Task: estimate the LDA result for ScB$_3$N$_4$ (P-6m2) (remark: doubtful: it includes the strain energy of another functional's geometry).
Answer: heat of formation -0.11 eV atom⁻¹

Task: estimate the PBEsol+D3(BJ)-ATM result for In$_2$PN (P-4m2).
Answer: heat of formation 0.04 eV atom⁻¹

Q: What does PBE+D3(BJ) give for BeZnO$_2$ (P3m1)?
A: The heat of formation is -1.92 eV atom⁻¹.

Q: What does PBE give for Co$_2$Ni$_3$CuAl$_6$ (Cm)?
A: The heat of formation is -0.56 eV atom⁻¹.

Task: estimate the LDA result for ordered Sn$_{0.5}$Ge$_{2.5}$C (P3m1) (remark: doubtful: it includes the strain energy of another functional's geometry).
Answer: heat of formation 0.54 eV atom⁻¹

Q: What does LDA give for Ga$_3$PAs$_2$ (P3m1)?
A: The heat of formation is -0.33 eV atom⁻¹.

Q: What does LDA give for RbLiPb$_2$Cl$_6$ (P4/mmm)?
A: The heat of formation is -1.38 eV atom⁻¹.

Q: What does MACE-MPA-0+D3(BJ) (machine-learned potential) give for Na3TaNb2O9 (Amm2)?
A: The heat of formation is -2.68 eV atom⁻¹.

Task: estimate the PBE+U result for Nd2Ni2O5 (Pbam).
Answer: heat of formation -2.53 eV atom⁻¹

Q: What does r2SCAN give for ordered Cd$_{0.25}$Mg$_{0.75}$O (Pm) (remark: doubtful: it includes the strain energy of another functional's geometry)?
A: The heat of formation is -2.42 eV atom⁻¹.

Q: What does revTPSS give for GaB$_5$N$_6$ (P-62m) (remark: doubtful: it includes the strain energy of another functional's geometry)?
A: The heat of formation is -0.86 eV atom⁻¹.

Task: estimate the PBEsol result for MgSb2 (Amm2).
Answer: heat of formation -0.05 eV atom⁻¹

Q: What does MACE-MPA-0 (machine-learned potential) give for BaSc2NbO6 (R32)?
A: The heat of formation is -2.99 eV atom⁻¹.

Task: estimate the LAK result for KAuZrS$_3$ (Cmcm) (remark: doubtful: it includes the strain energy of another functional's geometry).
Answer: heat of formation -1.30 eV atom⁻¹

Q: What does MACE-MPA-0 (machine-learned potential) give for Zr$_2$PtNiSi$_2$ (P2$_1$/m)?
A: The heat of formation is -1.04 eV atom⁻¹.

Task: estimate the TPSS result for ordered Ge$_{0.75}$Si$_{0.25}$ (P3m1) (remark: doubtful: it includes the strain energy of another functional's geometry).
Answer: heat of formation 0.02 eV atom⁻¹

Task: estimate the PBE result for LaLuH$_6$ (R-3m).
Answer: heat of formation -0.52 eV atom⁻¹

Q: What does PW91 give for Au$_2$PtSnO$_4$ (P-3m1) (remark: doubtful: it includes the strain energy of another functional's geometry)?
A: The heat of formation is -0.44 eV atom⁻¹.

Task: estimate the PBE result for Mo$_3$Cr$_3$Pb$_2$ (R32) (remark: doubtful: it includes the strain energy of another functional's geometry).
Answer: heat of formation 0.56 eV atom⁻¹

Task: estimate the PBE result for cubic Laves phase LaAl$_2$ (Fd-3m).
Answer: heat of formation -0.51 eV atom⁻¹
In the lab, it shows a formation enthalpy of -150.7 kJ/mol.

Task: estimate the MACE-MPA-0 (machine-learned potential) result for GdGaAl2O6 (Cm).
Answer: heat of formation -2.88 eV atom⁻¹

Q: What does PBEsol give for Ti$_3$Ag$_5$ (P4/mmm)?
A: The heat of formation is 0.04 eV atom⁻¹.

Q: What does SevenNet-0 (machine-learned potential) give for a freestanding sheet of ordered GeS$_{0.5}$Se$_{1.5}$?
A: The heat of formation is -0.24 eV atom⁻¹.

Q: What does PBE+D3(BJ) give for MgB$_2$I$_8$ (P-3m1)?
A: The heat of formation is -0.39 eV atom⁻¹.